| Compound | System | Functional | Calculated E_gap [eV] | lab value |
|---|---|---|---|---|
| m-hafnia | 6 GPa | DD-RSH-CAM | 6.85 | HfO2 (monoclinic, P21/c) at ambient pressure: band gap = 5.8 eV |